{"compound": "BN", "space_group": "P-6m2", "method": "DFT (PBE)", "remark": "doubtful", "CBM effective mass [m0]": 0.81}